First-principles data

A sheet of FeI2 (isotropic in-plane strain of +0.5%) was studied in PBEsol (remark: not the ground state), where its net moment equals 1.33 μB per atom.